Simulation summary

PET-OMat-S (machine-learned potential) run on monoclinic IrAg2Zn5 (space group #12), Zn_Ir[0] defect, pure-element reservoirs, 32-atom supercell finished: E_f = 0.83 eV
DFT-LDA run on orthorhombic InGa6As5Sb2 (space group #44), V_Ga[0] defect (site 5 of 6), pure-element reservoirs, 28-atom supercell (remark: doubtful: it includes the strain energy of another functional's geometry) finished: E_f = 1.95 eV
GGA-PBEsol run on orthorhombic Sr5Pd2Ag (space group #69), V_Sr[0] defect (3-fold site), pure-element reservoirs, 32-atom supercell (remark: doubtful: it relaxed to a cell whose proportions differ from the given one's by over 8%) finished: E_f = 1.43 eV
rev-vdW-DF2 run on cubic NiSn2 (space group #225), V_Ni[0] defect, nickel-rich, 24 atoms/cell (remark: doubtful: it includes the strain energy of another functional's geometry) finished: E_f = 0.84 eV